DFT (r2SCAN) gives the (130) face of Tl2Mn3Te6 [C2/m] a surface energy of 0.26 J/m2.

DFT (r2SCAN) predicts that InV2O5 [Cmcm] has a free path beyond which half of the heat is carried at 300 K by the Boltzmann equation in r2SCAN of 24.2 nm and a share of the heat-carrying phonons' scattering that is by four-phonon collisions at 300 K by the Boltzmann equation in r2SCAN of 9.7 %.

Boltzmann equation in r2SCAN gives Bi2In4Se9 [P-3c1] a share of the lattice thermal conductivity that is tunnelling between modes at 300 K by the Boltzmann equation in r2SCAN of 35.09 %, a ratio of the best direction's lattice thermal conductivity to the worst's at 300 K by the Boltzmann equation in r2SCAN of 1.26, a lattice thermal conductivity in its worst direction at 300 K by the Boltzmann equation in r2SCAN of 0.87 W/(m K), a mean width of the phonons, as a share of their frequency, at 300 K by the Boltzmann equation in r2SCAN of 5.09 % and a mean lattice thermal conductivity at 300 K by the Boltzmann equation in r2SCAN of 0.94 W/(m K).

Boltzmann equation in r2SCAN+rVV10 predicts that BSe [R-3m] has a share of the lattice thermal conductivity that is tunnelling between modes at 300 K by the Boltzmann equation in r2SCAN of 0.10 %, a mean width of the phonons, as a share of their frequency, at 300 K by the Boltzmann equation in r2SCAN of 0.15 % and a mean lattice thermal conductivity in r2SCAN with dispersion forces at 300 K of 78.0 W/(m K).

DFT-PBEsol gives Mg16InAl12 [I-43m] a phonon-limited resistivity at 300 K along the best direction of 16.84 μΩ cm, a ratio of the highest to the lowest resistivity by direction of 1.00, a phonon-limited resistivity at 77 K by Ziman's formula of 2.26 μΩ cm, a rise of the phonon-limited resistivity with temperature at 300 K of 0.376 % per K, a Drude lifetime of the electrons at 300 K of 15.4 fs and a plasma energy in PBEsol of 4.35 eV.

DFT (r2SCAN) gives Mg2OSe [Pmmn] a volume of 15.1 Å³/atom.

hybrid DFT (HSE06) gives Al2SiS [I-42d] a formation energy of -0.43 eV/atom.

DFT (r2SCAN) predicts that YPd5Al2 [I4/mmm] has a density of 8.92 g/cm³, an energy above competing phases of -36 meV/atom, a cohesive energy of 4.93 eV/atom and a states at Fermi level of 0.24 per eV per atom.

DFT (r2SCAN) predicts that the (10-2) face of Mo3Al4Si2 [C2] has a work function of 4.56 eV.

r2SCAN+U predicts that HfVO4 [P2/c] has a lowest optical vibration at Γ of 116 cm⁻¹.

r2SCAN+U gives Ba2SrY2Cu2PtO10 [C2/m] a free path beyond which half of the heat is carried at 300 K by the Boltzmann equation in r2SCAN+U of 22.5 nm and a share of the heat-carrying phonons' scattering that is by four-phonon collisions at 300 K by the Boltzmann equation in r2SCAN+U of 6.8 %.

DD-RSH-CAM with spin-orbit coupling predicts that NaGe2N3 [Cmc2_1] has a calculated band gap of 4.76 eV.

DFT (r2SCAN) gives SrCaCoN2 [C2/m] a volume of 17.1 Å³/atom.

DFT-PBEsol predicts that the (101) face of Ti3Si [P4_2/n] has a work function of 3.85 eV.

r2SCAN+rVV10 gives MgInGaTe4 [I-4] a volume of 33.3 Å³/atom.

r2SCAN with spin-orbit coupling predicts that LaMgSnH [P4/nmm] has an inversion energy by r2SCAN (negative if inverted) of -0.21 eV.

r2SCAN+rVV10 predicts that SrGdBi [I4/mmm] has a density of 7.26 g/cm³, an energy above competing phases of 9 meV/atom, a cohesive energy of 3.82 eV/atom and a states at Fermi level of 0.53 per eV per atom.

DFT (r2SCAN) predicts that Sc2Pd5Ag [Pbam] has a ratio of the second-greatest to the greatest of the three principal plasma energies of 1, a share of sunlight that a flat surface absorbs of 45 %, a transmittance of daylight through a film 10 nm thick of 10 %, a plasmonic quality −ε1/ε2 at 633 nm of 0.00, a reflectance at 633 nm of 56 % and a contrast of the reflectance between polarisations at 633 nm of 2 points.

perturbation theory (r2SCAN) gives ScAlCO [P6_3mc] an electronic permittivity, as AMSET was given it of 7.0.

DFT (r2SCAN) predicts that B32 LiAl has a formation energy of -0.19 eV/atom. In the lab, it shows a formation enthalpy of -13 kcal/mol (298 K).

HSE06+D3 gives FeC3O3S [P-1] a highest vibration at Γ, without the longitudinal shift, in HSE06 of 2185 cm⁻¹, a share of the strongest infrared line in the strength of all, in HSE06 of 38 %, a strength of the strongest infrared line in HSE06 of 2451 km/mol per formula unit, a strength per volume of all the infrared lines in HSE06 of 48.02 km/mol per Å³ and a frequency of the strongest infrared line in HSE06 of 2105 cm⁻¹.

r2SCAN+rVV10 predicts that cristobalite-type BPO4 has a net magnetic moment of 0.00 μB/atom.

hybrid DFT (HSE06) gives Li4GeO4 [Cmcm] a calculated least direct gap of 6.19 eV.

MPB, on r2SCAN+rVV10 with the gap of HSE06 gives ordered CuInTe0.5S1.5 [C2] a shortest wavelength at which a waveguide's dispersion is anomalous of 1440 nm.

TASK gives Cd3BeS4 [Pmn2_1] a calculated excess of the least direct gap over the band gap in TASK of 0.00 eV.

DFT (r2SCAN) predicts that beta-MoSi2 has a bulk modulus of 222 GPa. Measurements on MoSi2 (tetragonal, I4/mmm) find a bulk modulus of 188.7 GPa (298 K, about 95% dense, 5.966 g/cc).

Ziman's formula (on r2SCAN's electron-phonon coupling, with PBEsol's spin-orbit correction) predicts that NaZr3Te6 [P-3m1] has a rise of the phonon-limited resistivity with temperature at 300 K in r2SCAN, with any correction for spin-orbit coupling of 0.342 % per K.

r2SCAN+rVV10 predicts that the (10-17) face of TlBiSe2 [R-3m] has a surface energy of 0.39 J/m2.

r2SCAN+rVV10 gives Ga2SiS [I-42d] a static dielectric constant of 13.7.

DFT (r2SCAN) predicts that NaNb3O8 [P2_1/c] has a formation energy of -2.85 eV/atom.

r2SCAN+rVV10 gives Rb2Zn3SiP4 [Ibam] (temperature: 300) a lattice thermal conductivity in its best direction at 300 K by the Boltzmann equation in r2SCAN of 3.21 W/(m K), a mean lattice thermal conductivity with one isotope of each element at 300 K by the Boltzmann equation in r2SCAN of 2.58 W/(m K), a share of the heat-carrying phonons' scattering that is by four-phonon collisions at 300 K by the Boltzmann equation in r2SCAN of 10.8 %, a free path beyond which half of the heat is carried at 300 K by the Boltzmann equation in r2SCAN of 30.0 nm, a lattice thermal conductivity along a at 300 K by the Boltzmann equation in r2SCAN of 3.21 W/(m K) and a lattice thermal conductivity along b at 300 K by the Boltzmann equation in r2SCAN of 2.89 W/(m K).

r2SCAN, for the best-conducting or the mean polarisation predicts that Nb4W3Mo2 [P-3m1] (remark: above a zero of ε1 at 3.56 eV that is too damped to count) has an energy of the lowest plasmon for the best-conducting or the mean polarisation of 14.70 eV.